DFT results

- SrIrIn3 intermetallic (space group Imma, No. 74): DFT (r2SCAN) N_4d(EF) of Sr in states/(eV·Sr atom) 0.25, N_5d(EF) of Ir in states/(eV·Ir atom) 0.46, N_5s(EF) of In in states/(eV·In atom) 0.019, N_5p(EF) of In in states/(eV·In atom) 0.24
- Y2Fe2Al intermetallic (space group P4/mbm, No. 127): DFT (r2SCAN) N_4d(EF) of Y in states/(eV·Y atom) 0.54, N_3d(EF) of Fe in states/(eV·Fe atom) 0.54, N_3p(EF) of Al in states/(eV·Al atom) 0.49
- TaCoAl (space group P-62m): DFT (r2SCAN) N_5d(EF) of Ta in states/(eV·Ta atom) 0.20, N_3d(EF) of Co in states/(eV·Co atom) 0.12, N_3p(EF) of Al in states/(eV·Al atom) 0.025
- Pd14AlSn intermetallic (space group P4/mmm, No. 123): DFT (r2SCAN) N_4d(EF) of Pd in states/(eV·Pd atom) 0.89, N_3p(EF) of Al in states/(eV·Al atom) 0.18, N_5s(EF) of Sn in states/(eV·Sn atom) 0.076, N_5p(EF) of Sn in states/(eV·Sn atom) 0.24